Calculated properties

1. Zr2Pt9Au (space group P4/mmm): DFT-r2SCAN electric field gradient V_zz at Au 4.01 ×10²¹ V/m², electric field gradient asymmetry η at the gold nucleus 0.00, abs(C_Q) for Au 53.1 MHz, highest nuclear quadrupole resonance frequency of gold 26.5 MHz
2. Cd₃Se₂S (space group Cc): r2SCAN+rVV10 square root of the per-axis mean-square displacement (MSD) of Cd at 0 K 0.048 Å, square root of the per-axis mean-square displacement (MSD) of Se at 0 K 0.046 Å, square root of the per-axis mean-square displacement (MSD) of S at 0 K 0.054 Å
3. Ti₂RhPtCu₂Al₂ (space group P-4m2): DFT-r2SCAN electric field gradient V_zz at Pt -0.29 ×10²¹ V/m², electric field gradient asymmetry η at the platinum nucleus 0.00
4. stannite CuZn₂InSe₄, holes in the valence band: HSE06 + SOC 900 K Seebeck coefficient when doped to 1e+18 carriers per cubic centimeter 693 μV/K, 900 K Seebeck coefficient when doped to 1e+19 carriers per cubic centimeter 496 μV/K, 900 K Seebeck coefficient when doped to 1e+20 carriers per cubic centimeter 304 μV/K, 900 K Seebeck coefficient when doped to 1e+21 carriers per cubic centimeter 144 μV/K
5. cubic CsPbBr₃ (100)/rhombohedral Ba₂NF (10-14) interface: r2SCAN+rVV10 with HSE06 band edges (remark: this method missed its lab check) conduction-band edge of the film above that of the substrate -1.76 eV
6. ordered Hf₀.₈₇₅Zr₀.₁₂₅O₂ (space group P1), Nb incorporated on the Zr sublattice (NbZr): r2SCAN with HSE06 band edges classical hole capture barrier from the configuration coordinate diagram (initial charge 0) 2.50 eV
7. Sr₂InTiS₅ (space group Cmc2₁): DFT-r2SCAN Néel transition temperature 9.8 K, T_ord (mean field) 50 K, Weiss constant θ 39 K, largest spin-wave velocity 3.0 km/s
8. CoPdPt₂ (space group R-3m): DFT-r2SCAN electric field gradient V_zz at Pt 4.56 ×10²¹ V/m², electric field gradient asymmetry η at the platinum nucleus 0.00
9. CuAu (101) bonded to K-terminated KMgF₃ (001): r2SCAN+rVV10 equilibrium interfacial distance d_0 2.97 Å
10. NiSi₆₄ (space group P-43m), holes in the valence band: r2SCAN + SOC (remark: The undoped crystal's own electrons and holes change the coefficient by 10 μV/K or more up to 10¹⁸ per cm³ at 600 K and up to 10¹⁹ at 900 K, and the second set's often at heavier doping and lower temperature too. Those values, of which some even have their sign reversed, hang on the gap, and on giving electrons and holes the same relaxation time) 900 K Seebeck coefficient when doped to 1e+18 carriers per cubic centimeter -15 μV/K
11. monoclinic NiP₂ (space group C2/c), geometry: r2SCAN: G0W0 from r2SCAN calculated band gap E_g 0.60 eV [experiment: band gap 0.5 eV (monoclinic, polycrystal, thermal gap extrapolated to 0 K, resistivity vs temperature)]
12. natrotantite (Na₂Ta₄O₁₁), C incorporated on the O sublattice (CO), Wyckoff position 18e (0.75, 0, 0.25), at the chemical potential limit most favorable to the defect: r2SCAN with HSE06 band edges formation energy at the VBM for charge state +1 0.39 eV
13. MgHg₂Se₃ (space group Imm2), Hg self-interstitial (Hgᵢ), Δμ at the growth limit of lowest defect ΔH_f: r2SCAN+rVV10 with HSE06 band edges (remark: further charges may be stable) defect formation energy at mid-gap 0.32 eV
14. TiFeGe (space group P-62m): r2SCAN + SOC orbital moment μ_L of Ti for spins parallel to the a axis -0.009 μ_B, orbital moment μ_L of Fe for spins parallel to the a axis 0.052 μ_B, m_orb(Fe) for M ∥ [120] 0.048 μ_B
15. HgSe (space group P42/mnm): r2SCAN+rVV10 electric field gradient V_zz at Hg 14.3 ×10²¹ V/m², electric field gradient asymmetry η at the mercury nucleus 0.32, abs(C_Q) for Hg 134 MHz, highest nuclear quadrupole resonance frequency of mercury 67.9 MHz
16. Pt₆GaSn (space group P4/mmm): DFT-r2SCAN lowest-energy plasmon 21.10 eV, width of the hyperbolic region 0.00 eV